Compound	Space group	Functional	Bandgap calculated with G0W0 [eV]
monoclinic calcium selenite (CaSeO$_{3}$)	P2$_{1}$/c	G0W0@r2SCAN	7.07